Mg5SeS4 (I4/mmm), Se vacancy, in the growth that favours it most by r2SCAN with HSE06 band edges (remark: further charges may be stable) => formation energy for EF in the middle of the band gap 0.44 eV